| compound | space group | system | functional | γ$_{surf}$ [J m⁻²] |
|---|---|---|---|---|
| (110) Ca$_2$Pd$_3$ surface | Cmce | 7.0 Å slab | DFT (PBEsol) | 1.3 |